Crystal & Case & Method & Remark & Result \\
\hline
reaction of the OH⁻ anion with Ti(OH)$_{3}$–OTi(OH)$_{3}$ (model compound for TiO$_{2}$) that cleaves the Ti–O linkage in water & with 1 more explicit water and 1 M etchant, by hydrolysis & ωB97M-V/SMD//B3LYP-D4 & this method missed its lab check; includes the metal's uptake of water; the metal may hold too few waters; with so few waters the separated reactants lie too high, so the etchant seems too reactive; forms with a further bridge, which can be much lower, were left out & electronic energy of the reactant complex relative to the separated reactants -139.5 kJ/mol; electronic energy of the transition state relative to the separated reactants (Ti-O breaks) -102.0 kJ/mol; electronic energy of the product complex relative to the separated reactants -108.8 kJ/mol \\
H$_{2}$O$_{2}$-mediated Hf–O bond scission in the HfO$_{2}$ model cluster HfF$_{3}$-OHf(OH)$_{3}$ in water without cleavage of the etchant's O–O bond & 3 additional explicit water molecules, 1 M etchant, pathway in which the metal first binds the incoming group & ωB97M-V/SMD//B3LYP-D4 & this method missed its lab check; includes the metal's uptake of water; the metal may hold too few waters; forms with a further bridge, which can be much lower, were left out & electronic energy of the reactant complex relative to the separated reactants -180.1 kJ/mol; electronic energy of the first transition state relative to the separated reactants (Hf-O forms) -154.4 kJ/mol; electronic energy of the first intermediate relative to the separated reactants (with the bond whole and a new group other than water on the metal) -194.5 kJ/mol; electronic energy of the second transition state relative to the separated reactants (H transfer) -188.8 kJ/mol; electronic energy of the second intermediate relative to the separated reactants (with the bond whole and a new group other than water on the metal) -215.6 kJ/mol; electronic energy of the third transition state relative to the separated reactants (H transfer) -207.9 kJ/mol \\
Si–Si oxidation by ClO⁻(aq) in silicon modeled as the SiHF$_{2}$-SiH$_{3}$ cluster & reactants plus 3 explicit H2O, etchant conc. 1 M, multistep oxidative route & ωB97M-V/SMD//B3LYP-D4 & this method missed its lab check & electronic energy of the reactant complex relative to the separated reactants -36.4 kJ/mol; electronic energy of the first intermediate relative to the separated reactants (adduct) -52.7 kJ/mol; electronic energy of the second intermediate relative to the separated reactants (adduct) -88.3 kJ/mol; electronic energy of the third transition state relative to the separated reactants (Si-O forms, Si-Si breaks and O-Cl breaks) -61.3 kJ/mol; electronic energy of the product complex relative to the separated reactants -588.9 kJ/mol \\
splitting of Si(OH)$_{3}$–CH$_{3}$ (a cluster mimicking low-k organosilica) at the Si–C bond by HF under aqueous conditions & +1 explicit H2O, [etchant] = 1 M, associative route & ωB97M-V/SMD//B3LYP-D4 & this method missed its lab check & electronic energy of the reactant complex relative to the separated reactants -25.4 kJ/mol; electronic energy of the first transition state relative to the separated reactants (Si-F forms) 111.7 kJ/mol; electronic energy of the intermediate relative to the separated reactants (adduct) 89.6 kJ/mol; electronic energy of the second transition state relative to the separated reactants (Si-C breaks and H transfer) 120.8 kJ/mol; electronic energy of the product complex relative to the separated reactants -128.5 kJ/mol \\
silicon–hydrogen bond cleavage by the OH⁻ ion in water for silicon modeled as a Si(SiH$_{3}$)$_{3}$-H cluster & plus 6 explicit H2O, etchant conc. 1 M, proceeding associatively & ωB97M-V/SMD//B3LYP-D4 & this method missed its lab check & electronic energy of the reactant complex relative to the separated reactants -19.5 kJ/mol; electronic energy of the first transition state relative to the separated reactants (Si-O forms) -9.1 kJ/mol; electronic energy of the intermediate relative to the separated reactants (adduct) -22.0 kJ/mol; electronic energy of the second transition state relative to the separated reactants (Si-H breaks and H transfer) 36.0 kJ/mol; electronic energy of the product complex relative to the separated reactants -81.6 kJ/mol \\
the aqueous cleavage of the Si-Ge bond of SiH2(GeH3)-GeH3 (a cluster model of SiGe) by F⁻ & no further explicit waters, etchant at 1 mol/L, associative path & ωB97M-V/SMD//B3LYP-D4 & this method missed its lab check; with so few waters the separated reactants lie too high, so the etchant seems too reactive & electronic energy of the reactant complex relative to the separated reactants -2.9 kJ/mol; electronic energy of the intermediate relative to the separated reactants (adduct) -57.0 kJ/mol; electronic energy of the product complex relative to the separated reactants -35.5 kJ/mol \\
oxidation of the Ge-Ge bond in the GeH(OH)$_{2}$-GeH$_{3}$ cluster (a model for germanium) by H$_{2}$O$_{2}$ in the presence of F⁻ in aqueous medium & 3 additional explicit water molecules, 1 M preassociated etchant, stepwise oxidation & ωB97M-V/SMD//B3LYP-D4 & this method missed its lab check & electronic energy of the reactant complex relative to the separated reactants -48.0 kJ/mol; electronic energy of the first transition state relative to the separated reactants (Ge-O forms and 2 H transfers) 14.3 kJ/mol; electronic energy of the intermediate relative to the separated reactants (adduct) 5.4 kJ/mol; electronic energy of the second transition state relative to the separated reactants (Ge-O forms, Ge-Ge breaks, O-O breaks and H transfer) 75.9 kJ/mol; electronic energy of the product complex relative to the separated reactants -429.1 kJ/mol \\
cleavage of the Si–N bond in the cluster model Si(OSiH$_{3}$)$_{3}$–NHSiH$_{3}$ of silicon oxynitride by HF with HCl in water & extra explicit H2O: 3, etchant: 1 mol/L, preassociated, mechanism: associative & ωB97M-V/SMD//B3LYP-D4 & this method missed its lab check & electronic energy of the reactant complex relative to the separated reactants -51.1 kJ/mol; electronic energy of the first transition state relative to the separated reactants (Si-F forms and 2 H transfers) -43.0 kJ/mol; electronic energy of the intermediate relative to the separated reactants (adduct) -96.8 kJ/mol; electronic energy of the second transition state relative to the separated reactants (Si-N breaks) -70.2 kJ/mol; electronic energy of the product complex relative to the separated reactants -136.4 kJ/mol \\
the aqueous oxidation of the Ge-Si bond of GeH2-Si on an edge of a ten-atom cage cut from silicon and capped with H, as on a (100) face, with Si elsewhere (a cluster model of SiGe) by H2O2 & 3 further explicit waters, etchant at 1 mol/L, multistep oxidation & ωB97M-V/SMD//B3LYP-D4 & this method missed its lab check & electronic energy of the reactant complex relative to the separated reactants -24.8 kJ/mol; electronic energy of the first transition state relative to the separated reactants (Si-O forms and 2 H transfers) 47.3 kJ/mol; electronic energy of the intermediate relative to the separated reactants (with the bond whole) 44.6 kJ/mol; electronic energy of the second transition state relative to the separated reactants (Ge-O forms, Ge-Si breaks, O-O breaks and H transfer) 81.1 kJ/mol; electronic energy of the product complex relative to the separated reactants -430.9 kJ/mol \\
Si–O bond cleavage in Si(OH)$_{3}$-OTi(OH)$_{3}$ (titanium silicate cluster model) by HF$_{2}$⁻ in aqueous solution & plus 3 explicit H2O, etchant conc. 1 M, proceeding associatively & ωB97M-V/SMD//B3LYP-D4 & this method missed its lab check; includes the metal's uptake of water; the metal may hold too few waters; forms with a further bridge, which can be much lower, were left out & electronic energy of the reactant complex relative to the separated reactants -100.9 kJ/mol; electronic energy of the first transition state relative to the separated reactants (Si-F forms) -70.3 kJ/mol; electronic energy of the intermediate relative to the separated reactants (adduct) -100.8 kJ/mol; electronic energy of the second transition state relative to the separated reactants (Si-O breaks) -65.6 kJ/mol; electronic energy of the product complex relative to the separated reactants -84.5 kJ/mol \\
oxidation of the Si-Si bond in the silicon cluster model Si(SiH$_{3}$)(OH)$_{2}$-SiH$_{3}$ by H$_{2}$O$_{2}$ in aqueous solution & no further explicit waters, etchant at 1 mol/L, one-step oxidation & ωB97M-V/SMD//B3LYP-D4 & this method missed its lab check & electronic energy of the reactant complex relative to the separated reactants -24.7 kJ/mol; electronic energy of the product complex relative to the separated reactants -582.6 kJ/mol \\
HF$_{2}$⁻ attack, with NH$_{4}$⁺ present, on the B-O bond of the BSG cluster B(OH)F-OSi(OH)$_{3}$ in water & extra explicit H2O: 3, etchant: 1 mol/L, preassociated, mechanism: associative & ωB97M-V/SMD//B3LYP-D4 & this method missed its lab check & electronic energy of the reactant complex relative to the separated reactants -59.3 kJ/mol; electronic energy of the first transition state relative to the separated reactants (B-F forms) -46.2 kJ/mol; electronic energy of the first intermediate relative to the separated reactants (adduct) -86.3 kJ/mol; electronic energy of the second transition state relative to the separated reactants (H transfer) -65.1 kJ/mol; electronic energy of the second intermediate relative to the separated reactants (adduct) -68.1 kJ/mol; electronic energy of the product complex relative to the separated reactants -114.7 kJ/mol \\
aqueous oxidation of the Ge-Si bond of Ge(OH)-Si at a corner of a ten-atom cage cut from silicon and capped with H, as on a (111) face, with Si elsewhere (a cluster model of SiGe) by peracetic acid & reactants plus 3 explicit H2O, etchant conc. 1 M, multistep oxidative route & ωB97M-V/SMD//B3LYP-D4 & this method missed its lab check & electronic energy of the reactant complex relative to the separated reactants -42.6 kJ/mol; electronic energy of the first transition state relative to the separated reactants (Si-O forms) 14.7 kJ/mol; electronic energy of the intermediate relative to the separated reactants (with the bond whole) -8.0 kJ/mol; electronic energy of the second transition state relative to the separated reactants (Ge-O forms, Ge-Si breaks and O-O breaks) 16.5 kJ/mol; electronic energy of the product complex relative to the separated reactants -476.7 kJ/mol \\
reaction of the HF$_{2}$⁻ anion with Ga(OH)$_{2}$(H$_{2}$O)–OGa(OH)$_{2}$(H$_{2}$O) (model compound for Ga$_{2}$O$_{3}$) that cleaves the Ga–O linkage in water & 3 additional explicit water molecules, 1 M etchant, pathway in which the metal first binds the incoming group & ωB97M-V/SMD//B3LYP-D4 & this method missed its lab check; includes the metal's uptake of water; the metal may hold too few waters; forms with a further bridge, which can be much lower, were left out & electronic energy of the reactant complex relative to the separated reactants -93.1 kJ/mol; electronic energy of the first transition state relative to the separated reactants (Ga-F forms) -82.4 kJ/mol \\
oxidation of the Si–H bond in the silicon cluster model Si(SiH$_{3}$)$_{2}$(OH)–H by ClO⁻ in aqueous solution & reactants plus 3 explicit H2O, etchant conc. 1 M, multistep oxidative route & ωB97M-V/SMD//B3LYP-D4 & this method missed its lab check & electronic energy of the reactant complex relative to the separated reactants -45.2 kJ/mol; electronic energy of the first transition state relative to the separated reactants (Si-O forms) -41.6 kJ/mol; electronic energy of the intermediate relative to the separated reactants (adduct) -49.4 kJ/mol; electronic energy of the second transition state relative to the separated reactants (H-O forms, Si-H breaks and O-Cl breaks) 4.0 kJ/mol; electronic energy of the product complex relative to the separated reactants -480.9 kJ/mol \\
Si–N bond-breaking reaction between HF and Si(OH)$_{3}$-NHSiH$_{3}$ (silicon nitride in the cluster approximation) under aqueous conditions & plus 4 explicit H2O, etchant conc. 1 M, proceeding associatively & ωB97M-V/SMD//B3LYP-D4 & this method missed its lab check & electronic energy of the reactant complex relative to the separated reactants -41.9 kJ/mol; electronic energy of the first transition state relative to the separated reactants (Si-F forms) -27.3 kJ/mol; electronic energy of the intermediate relative to the separated reactants (adduct) -90.6 kJ/mol; electronic energy of the second transition state relative to the separated reactants (Si-N breaks) -66.9 kJ/mol; electronic energy of the product complex relative to the separated reactants -96.9 kJ/mol \\
aqueous cleavage of the Ge-Si bond of Ge(OH)2-Si on an edge of a ten-atom cage cut from silicon and capped with H, as on a (100) face, with Si elsewhere (a cluster model of SiGe) by water & adduct-free direct route in pure H₂O, 3 explicit waters in addition to the reactants & ωB97M-V/SMD//B3LYP-D4 & this method missed its lab check & electronic energy of the reactant complex relative to the separated reactants -46.4 kJ/mol; electronic energy of the intermediate relative to the separated reactants (with the bond broken and a new group on the center) 74.3 kJ/mol; electronic energy of the second transition state relative to the separated reactants (H transfer) 90.8 kJ/mol; electronic energy of the product complex relative to the separated reactants -33.9 kJ/mol \\
the aqueous cleavage of the Si-O bond of SiF3-OSi(OH)3 (a cluster model of SiO2) by acid hydrolysis with H3O⁺ & 4 further explicit waters, etchant at 1 mol/L, associative path & ωB97M-V/SMD//B3LYP-D4 & this method missed its lab check; probably too high, as the hydronium must stay beside the bond & electronic energy of the reactant complex relative to the separated reactants -44.8 kJ/mol; electronic energy of the first transition state relative to the separated reactants (Si-O forms) -37.7 kJ/mol; electronic energy of the first intermediate relative to the separated reactants (adduct) -49.3 kJ/mol; electronic energy of the second transition state relative to the separated reactants (H transfer) -35.5 kJ/mol; electronic energy of the second intermediate relative to the separated reactants (adduct) -51.7 kJ/mol; electronic energy of the third transition state relative to the separated reactants (H transfer) -20.6 kJ/mol \\
HBr attack on a Ga(OH)$_{2}$(H$_{2}$O)-SbH$_{2}$ cluster representing GaSb with Ga–Sb bond rupture in aqueous medium & reactants plus 3 explicit H2O, preformed etchant complex conc. 1 M, incoming group attaches to the metal first & ωB97M-V/SMD//B3LYP-D4 & this method missed its lab check; includes the metal's uptake of water; the metal may hold too few waters & electronic energy of the reactant complex relative to the separated reactants -97.3 kJ/mol; electronic energy of the first transition state relative to the separated reactants (Ga-Br forms) -79.0 kJ/mol; electronic energy of the first intermediate relative to the separated reactants (with the bond whole and a new group other than water on the metal) -109.8 kJ/mol; electronic energy of the second transition state relative to the separated reactants (H transfer) 4.6 kJ/mol; electronic energy of the second intermediate relative to the separated reactants (with the bond whole and a new group other than water on the metal) -36.1 kJ/mol; electronic energy of the third transition state relative to the separated reactants (Ga-Sb breaks) -28.3 kJ/mol \\
the aqueous cleavage of the Si-H bond of Si(OSiH3)(SiH3)2-H (a cluster model of silicon's native oxide) by HF2⁻ with NH4⁺ & 3 further explicit waters, etchant at 1 mol/L, its parts already together, associative path & ωB97M-V/SMD//B3LYP-D4 & this method missed its lab check & electronic energy of the reactant complex relative to the separated reactants -27.1 kJ/mol; electronic energy of the first transition state relative to the separated reactants (Si-F forms and 2 H transfers) -4.0 kJ/mol; electronic energy of the intermediate relative to the separated reactants (adduct) -28.8 kJ/mol; electronic energy of the second transition state relative to the separated reactants (Si-H breaks and H transfer) 8.0 kJ/mol; electronic energy of the product complex relative to the separated reactants -117.7 kJ/mol \\
aqueous-phase rupture of the Si–O linkage by HF in zirconium silicate modeled as the cluster SiF$_{3}$-OZr(OH)$_{3}$ & plus 3 explicit H2O, etchant conc. 1 M, proceeding associatively & ωB97M-V/SMD//B3LYP-D4 & this method missed its lab check; includes the metal's uptake of water; the metal may hold too few waters; forms with a further bridge, which can be much lower, were left out & electronic energy of the reactant complex relative to the separated reactants -119.0 kJ/mol; electronic energy of the first transition state relative to the separated reactants (Si-F forms) -104.8 kJ/mol; electronic energy of the first intermediate relative to the separated reactants (adduct) -133.0 kJ/mol; electronic energy of the second transition state relative to the separated reactants (2 H transfers) -84.9 kJ/mol; electronic energy of the second intermediate relative to the separated reactants (adduct) -119.7 kJ/mol; electronic energy of the third transition state relative to the separated reactants (Si-O forms) -101.5 kJ/mol \\